crystal, system, functional, remark, interaction energy (0.9 Å apart) [eV], interaction energy (1 Å apart) [eV], interaction energy (1.1 Å apart) [eV], interaction energy (1.2 Å apart) [eV], interaction energy (1.3 Å apart) [eV], interaction energy (1.4 Å apart) [eV]
free pair of neutral fluorine and lead atoms, "lowest electronic state found, relative to the separate atoms", scalar-relativistic Hartree-Fock, "not checked against measurements; lacks spin-orbit coupling, which matters here", 145.9, 92.40, 58.14, 35.05, 20.08, 10.68